Simulation summary

When the gas-phase abstraction Pt(CH3)3Cp + O → Pt(CH2)(CH3)2Cp + OH is calculated with ωB97M-V//ωB97X-D3(BJ), the Eckart tunnelling correction κ for the highest-energy TS at 100 °C is 1.3, the Eckart tunnelling correction κ for the highest-energy TS at 200 °C is 1.2, the Eckart tunnelling correction κ for the highest-energy TS at 300 °C is 1.1 and the Eckart tunnelling correction κ for the highest-energy TS at 400 °C is 1.1.

We ran ωB97M-V//ωB97X-D3(BJ) on the gas-phase addition Mo((CH3)3CN)2(N(CH3)2)2 + SiH4 → MoH(SiH3NC(CH3)3)((CH3)3CN)(N(CH3)2)2 and found that its Eckart tunnelling correction κ for the highest-energy TS at 100 °C is 1, its Eckart tunnelling correction κ for the highest-energy TS at 200 °C is 1, its Eckart tunnelling correction κ for the highest-energy TS at 300 °C is 1 and its Eckart tunnelling correction κ for the highest-energy TS at 400 °C is 1.